## amorphous SiO2 with 2.1 OSiMe3 and 2.1 OH per nm², Br atom (bonded to Hf; Br-Hf 2.56 Å; one of 2 alike) of intact adsorbed HfBr4, coverage 0.69 per nm²
HSE06 ΔSCF on r²SCAN+rVV10 geometries results
remark: not checked against measurements; one small patch, and a learned potential made the glass; the surface is metastable, as it has a lower form
core-level Br 3d5/2 binding-energy shift (relative to Br bonded to Hf in gaseous HfBr4): -2.81 eV